First-principles data

* cubic GeSe2 (#205): LDA (remark: doubtful: it includes the strain energy of another functional's geometry) total-energy difference E − E_Fdd2 116.2 meV/atom